Calculated properties

r2SCAN meta-GGA predicts that the (010) surface plane of IrAg₂Zn₈ [Immm, no. 71] (10.1 Å thick) has a surface energy σ of 1.1 J/m². MS2 predicts that Ga on the Ge site (GaGe) in Pt₂GeSi [Pmma, no. 51] (25% Ga substitution) has a near-Fermi-level density of states (DOS, window half-width ≈ 0.4 eV) of 0.142 states/eV per atom. GGA-PBEsol gives CoRuCuAl₃ [I4/mmm, no. 139] an E_form of -0.5 eV atom⁻¹. SevenNet-0 (machine-learned potential) predicts that Lu₂SiGeO₇ [Cm, no. 8] has an E_form of -3.0 eV atom⁻¹. GGA-PBEsol predicts that Pt on the Si site (PtSi) in Hf₃Si₂ [P4/mbm, no. 127] (on 1 of 12 sublattice sites) has a near-Fermi-level density of states (DOS, window half-width ≈ 0.4 eV) of 0.698 states/eV per atom. SG4 predicts that neutral interstitial Zn (Znᵢ) in Ca₂Pt₄ZnSn₃ [P4̄m2, no. 115] (30 atoms per supercell, pure elements as reference) (remark: doubtful: it includes the strain energy of another functional's geometry) has a formation enthalpy of 0.9 eV. PBEsol+DMFT gives Mn on the Pd site (MnPd) in PdSe₂ [Pbca, no. 61] (on 1 of 8 sublattice sites) a largest long-lived d-shell local moment in the paramagnetic state of 0.629 μ_B and a maximum short-time (τ = 0) d-shell moment of 2.032 μ_B. HSE03 predicts that neutral W on the Ti site (WTi) in HfWTi₂O₈ [C2/m, no. 12] (36 atoms per supercell) has a total magnetic moment per cell of 8 μ_B and a largest local spin magnetic moment μ_spin of 0.929 μ_B. PBEsol+D3(BJ) gives the (112̄0) surface plane of NaCd₄P₃ [R3̄m, no. 166] (4.3 Å thick) an E_vac − E_CBM of 2.5 eV. GGA-PBEsol gives the (11-20) surface of InAl3N2P2 [P3m1] (8.8 Å film) a surface energy σ of 0.1 J/m². r2SCAN+D3(BJ) predicts that a neutral missing Cl atom (VCl) (1-fold site) in ICl [Cm, no. 8] (32 atoms per supercell) has a total magnetic moment per cell of 1 μ_B and a largest local spin magnetic moment μ_spin of 0.290 μ_B. optPBE-vdW gives the (100) surface plane of NbVO₅ [P4/nmm, no. 129] (13.5 Å thick) an E_vac − E_CBM of 5.7 eV. rVV10 predicts that the (110) surface of UAu2Al2 [Cmme] (4.3 Å film) (remark: not the ground state) has a vacuum work function of 4.3 eV. HISS predicts that SrGeF6 [Fm-3m] has a calculated VBM–CBM gap of 9.9 eV. GGA-PBEsol gives Sr2PtAuN [P4/mmm] a near-Fermi-level density of states (DOS, window half-width ≈ 0.4 eV) of 0.428 states/eV per atom. HSE06+D3(BJ) gives neutral Pt on the S site (PtS) (site 5 of 8) in PtTiNb₂S₈ [P3m1, no. 156] (36 atoms per supercell) a near-Fermi-level density of states (DOS, window half-width ≈ 0.4 eV) of 0.326 states/eV per atom.